Calculated properties

| crystal | symmetry | case | functional | remark | result |
|---|---|---|---|---|---|
| TiTaO4 | R-3m | - | r²SCAN | - | DOS near E$_F$ (about ±0.2 eV) 0.669 states/eV per atom; spin polarization near the Fermi level 98.93 %; maximum site-projected spin moment 0.863 μB |
| Nb$_2$Mo$_2$CN$_3$ | P2/m | +1% uniaxial deformation along [010] | PBE | - | DOS near E$_F$ (about ±0.2 eV) 0.276 states/eV per atom; strain energy 1.555 meV per atom; applied uniaxial stress (σ > 0 for tension) 4.957 GPa |
| K$_2$TaNbS$_6$ | P4/mmm | - | PBE | doubtful | DOS near E$_F$ (about ±0.2 eV) 0.323 states/eV per atom |
| β-tin-type InSb | I-4m2 | +1.6% biaxial strain in the (001) plane | PBEsol | - | DOS near E$_F$ (about ±0.2 eV) 0.423 states/eV per atom; average Fermi velocity 11.80 10⁵ m/s; mean in-plane normal stress in the tension-positive convention 2.124 GPa |
| ZrTi$_3$Si$_3$Ge | Pm | (001) plane strained biaxially by +1.2% | r²SCAN | - | DOS near E$_F$ (about ±0.2 eV) 0.276 states/eV per atom; strain energy 3.677 meV per atom; mean in-plane normal stress in the tension-positive convention 3.217 GPa |
| HfVSe$_4$ | - | two-dimensional crystal | PBE | - | DOS near E$_F$ (about ±0.2 eV) 0.428 states/eV per atom; spin polarization near the Fermi level 75.75 %; maximum site-projected spin moment 1.205 μB |
| ZnSiPAs | R3m | - | PBE | - | DOS near E$_F$ (about ±0.2 eV) 0.262 states/eV per atom; average Fermi velocity 4.052 10⁵ m/s |
| Sc$_2$YAlSb$_4$ | Pmmm | under an applied pressure of 5 GPa | SCAN | - | DOS near E$_F$ (about ±0.2 eV) 0.220 states/eV per atom |